| Crystal | System | Method | Remark | Result |
|---|---|---|---|---|
| a-SiO2 slab with 4.1 surface OH per nm² | reaction [C2H5O]* + MoF6 → F* + [C2H5O]MoF5 at a full inhibitor layer of ethanol (bound by EtOH + OH* → C2H5O* + H2O; 3.4 per nm²), less one molecule per cell,, 1.45 nm² cell, gas at 10 Pa | transition-state theory on r²SCAN+rVV10 | not checked against measurements; one patch of a glass that a learned potential made; the slab has a lower form; with estimated vibrations | log10(ν / s⁻¹) of the reaction out of the adsorbed state at 400 °C 10.5; log10 of the rate constant from the adsorbed state in s⁻¹ at 400 °C 3.1 |
| bare (110) face of tungsten | reaction triazole → C2H2N3* + H* (by N-H scission; triazole = 1,2,4-triazole), 1.13 nm² cell, gas at 10 Pa | transition-state theory on r²SCAN+rVV10 | this method missed its lab check on sticking probabilities; with estimated vibrations | log10(ν / s⁻¹) of the reaction out of the adsorbed state at 250 °C 14.5; log10 of the rate constant from the adsorbed state in s⁻¹ at 250 °C 3.1 |
| bare Ru(0001) | reaction [C6H5N]H* + HfCpCl3 → [C6H5N]Hf(C5H5)Cl2* + HCl (HfCpCl3 = trichloro(cyclopentadienyl)hafnium) at a full inhibitor layer of aniline (bound by aniline → C6H6N* + ½ H2; 1.9 per nm²), 1.57 nm² cell, gas at 10 Pa | transition-state theory on r²SCAN+rVV10 | not checked against measurements; a higher saddle may lie on the way; from a constrained structure, not a true saddle; the true top may be higher; with estimated vibrations | log10(ν / s⁻¹) of the reaction out of the adsorbed state at 250 °C 13.1; log10 of the rate constant from the adsorbed state in s⁻¹ at 250 °C -4.1 |
| a-HfO2 slab with 6.7 surface OH per nm² | reaction EtOH → OEt* + H* (by O-H scission; EtOH = ethanol), 1.19 nm² cell, gas at 10 Pa | transition-state theory on r²SCAN+rVV10 | this method missed its lab check on sticking probabilities; one patch of a glass that a learned potential made; with estimated vibrations | log10(ν / s⁻¹) of the reaction out of the adsorbed state at 250 °C 13.0; log10 of the rate constant from the adsorbed state in s⁻¹ at 250 °C 8.6 |
| a-Si3N4 slab terminated by NH2 (4.3 nm⁻²) and NH (4.3 nm⁻²) | reaction [C5H7O2]* + Hf(NMe2)4 → NMe2* + [C5H7O2]Hf(NMe2)3 (Hf(NMe2)4 = tetrakis(dimethylamido)hafnium) at a full inhibitor layer of acetylacetone (enol) (bound by Hacac + NH2* → C5H7O2* + NH3; 3.4 per nm²), less one molecule per cell,, 1.16 nm² cell, gas at 10 Pa | transition-state theory on r²SCAN+rVV10 | not checked against measurements; from a constrained structure, not a true saddle; its edge-sharing tetrahedra may be unusually reactive; one patch of a glass that a learned potential made; the slab has a lower form; with estimated vibrations | log10(ν / s⁻¹) of the reaction out of the adsorbed state at 250 °C 13.1; log10 of the rate constant from the adsorbed state in s⁻¹ at 250 °C -26.0 |
| bare (111) face of copper | reaction HfCp2Me2 → HfC11H13* + CH3* (HfCp2Me2 = bis(cyclopentadienyl)dimethylhafnium), 0.88 nm² cell, gas at 10 Pa | transition-state theory on r²SCAN+rVV10 | this method missed its lab check on sticking probabilities; from a constrained structure, not a true saddle; with estimated vibrations | log10(ν / s⁻¹) of the reaction out of the adsorbed state at 250 °C 11.5; log10 of the rate constant from the adsorbed state in s⁻¹ at 250 °C 5.8 |
| clean (100) surface of TiN | reaction Mo(C6H6)2 → C12H11Mo* + H* (by C-H scission, on the surface's metal atoms) at a full inhibitor layer of acetylacetone (enol) (bound by Hacac → C5H7O2* + ½ H2; 3.4 per nm²), 1.78 nm² cell, gas at 10 Pa | transition-state theory on r²SCAN+rVV10 | not checked against measurements; from a constrained structure, not a true saddle; its electronic state is in doubt; with estimated vibrations | log10(ν / s⁻¹) of the reaction out of the adsorbed state at 250 °C 12.7; log10 of the rate constant from the adsorbed state in s⁻¹ at 250 °C -37.4 |
| bare Mo(110) | reaction imidazole → N2C3H3* + H* (by N-H scission), 1.12 nm² cell, gas at 10 Pa | transition-state theory on r²SCAN+rVV10 | this method missed its lab check on sticking probabilities; with estimated vibrations | log10(ν / s⁻¹) of the reaction out of the adsorbed state at 250 °C 14.2; log10 of the rate constant from the adsorbed state in s⁻¹ at 250 °C 5.6 |